Computed values

According to hybrid DFT (HSE06), F on O's site next to a vacancy of O in cubic Y2O3 (Ia-3) (charge 0, spin 1/2, about C1 symmetry, nucleus: Y with 6 O at 2.26 to 2.34 Å, 3.75 Å from the atom with the most spin) (remark: hardly checked against measurements for such a metal; the orbital term is left out, and may be large; the isotropic part lacks core polarization) has a ⁸⁹Y isotropic hyperfine coupling constant of -12.5 MHz and an anisotropic ⁸⁹Y hyperfine parameter b (A∥ = a + 2b) of -0.92 MHz.